Simulation summary

## α-quartz SiO2(0001) slab at a geminal hydroxyl coverage of 9.7 OH/nm², etch step (*O)2SiF2 + CF4(g) → (*O)SiF3 + *OCF3 (CF4 breaking the Si-O back bond), periodic slab with a lateral area of 1.44 nm²
RPBE//r2SCAN+rVV10 results
remark: not checked against measurements
adsorption energy before reaction (negative if bound): 0.16 eV
reaction energy (from the separated reactants to the product): 3.38 eV
reaction energy (from the separated reactants to the product, at the best site found): 2.61 eV

## H-covered Si(111), reaction Ge2H6(g) + H* → GeH3* + GeH4(g) (exchange with a surface group; the molecule's Ge atom gives one of its own H atoms to the leaving group, and takes the surface's) at a surface Si atom, 1.15 nm² cell
ωB97M-V//r2SCAN+rVV10 with a CCSD(T) cluster correction results
remark: not checked against measurements
adsorption energy before reaction (negative if bound): -0.28 eV
reaction energy (from the separated reactants to the separated products): -0.21 eV
reaction energy (from the separated reactants to the adsorbed products, before desorption): -0.42 eV
desorption energy of the gaseous product: 0.21 eV